Compound & Case & Functional & Remark & Result \\
\hline
SiF3CH3* dissociation into CH3* and SiF3* on Mo(110) & - & rev-vdW-DF2 & not checked against measurements & energy of reaction with all species adsorbed separately -1.09 eV \\
Ru(0001) with a terrace Cl coverage of 6.0 nm⁻² & etch step *RuO2 + *Cl → RuO2Cl(g) (the Ru is an adatom, and takes Cl from the terrace), 1.01 nm² surface cell & RPBE//r²SCAN+rVV10 & not checked against measurements; the open-shell product is less sure & ΔE to the separated products 2.20 eV; E_des of the gaseous product 1.81 eV; desorption energy of the gas-phase product from its most stable adsorbed configuration found 2.22 eV \\
a-SiO2 with a surface OH coverage of 4.1 per nm² & reaction PH2(tBu) → C4H10P* + H* (by P-H scission, with the H going to the surface's O, opening one of the surface's Si-O bonds; PH2(tBu) = (tert-butyl)phosphine), 1.45 nm² supercell & optB88-vdW//r²SCAN+rVV10 & not checked against measurements; one patch of a glass that a learned potential made; the slab has a lower form & ΔE, separated reactants → adsorbed products 0.35 eV \\
ring-opening step cyclo[CCH(O)CHCHCH]* -> CCHCHCHCHO* on the Rh(211) surface & - & RPBE//rev-vdW-DF2 & not checked against measurements & energy of reaction with all species adsorbed separately -1.10 eV \\
reaction Al(acac)(CH3)* → Al(acac)* + CH3* on Al-terminated θ-CuAl2(001) precovered with 10.9 O per nm² & 1.46 nm² cell, acac: acetylacetonate & r²SCAN+rVV10//rev-vdW-DF2 & this method puts whole depositions too far uphill; the surface itself rearranges; the layer rearranges into a lower form than its reference; an adsorbed state may be short-lived; the layer has a lower arrangement that the search missed; may include a further rebuilding of the surface & energy of reaction with all species adsorbed separately -0.51 eV \\